First-principles data

SnGeSi2O8 [Pm] | SevenNet-l3i5+D3(BJ) (machine-learned potential) | Hill-averaged shear modulus GH: 141.6 GPa | VRH Young's modulus: 356.0 GPa | frequency of the highest optical mode at Γ in the computed cell: 895.4 cm-1 | ν (Hill average): 0.257 | longitudinal wave speed cL in a polycrystal: 8.816 km/s | transverse elastic wave velocity in the polycrystal: 5.042 km/s
In6AsSb5 [P3m1] | PET-MAD-S 1.6 (machine-learned potential) | Hill-averaged shear modulus GH: 21.72 GPa | VRH Young's modulus: 56.18 GPa | elastic stiffness coefficient c11: 78.79 GPa | elastic stiffness coefficient c12: 29.93 GPa | elastic stiffness coefficient c13: 26.21 GPa | elastic stiffness coefficient c33: 85.57 GPa
ordered TiBr1.5Cl2.5 [P1] | PET-MAD-S 1.6+D3(BJ) (machine-learned potential) | Hill-averaged shear modulus GH: 7.61 GPa | VRH Young's modulus: 19.19 GPa | frequency of the highest optical mode at Γ in the computed cell: 435.6 cm-1 | mixing energy relative to TiCl4 and TiBr4 in the P2/c structure: -1.961 meV/atom | ν (Hill average): 0.261
cesium rubidium potassium bromide (CsRb3K2Br6) [Cmmm] | GGA-PBE | Hill-averaged shear modulus GH: 6.12 GPa | VRH Young's modulus: 16.00 GPa | frequency of the highest optical mode at Γ in the computed cell: 104.9 cm-1 | mixing energy relative to CsRbBr2 and RbKBr2 in the P4/mmm structure: 6.493 meV/atom | ν (Hill average): 0.308 | longitudinal wave speed cL in a polycrystal: 2.488 km/s